First-principles data

Within r2SCAN, interstitial H in a-InGaZnO4 at a reduced density of 5.53 g/cm³ (sample #4, 168 atoms) (remark: a learned potential made the glass; not checked against measurements; the RPA puts such levels lower in energy; corrected for the glass's own relaxation) is found to have a transition level below conduction band (+1/-1, between each charge's most stable site, counting only the hydride at -1) of -0.91 eV and a transition level below conduction band (+1/-1, between each charge's most stable site) of -0.42 eV.